First-principles data

orthorhombic Ge₂ON₂ (110)/trigonal Si₃N₄ (10-10) stack; r2SCAN+rVV10 with HSE06 band edges; valence band offset ΔEv (positive if lower in Si₃N₄): -0.535 eV; conduction band offset ΔEc (positive if lower in Si₃N₄): -2.22 eV
cubic Li₂Te (111)/cubic InP (111)A stack, coincidence cell 3; r2SCAN+rVV10 with HSE06 band edges; valence band offset ΔEv (positive if lower in InP): -0.881 eV; conduction band offset ΔEc (positive if lower in InP): 0.657 eV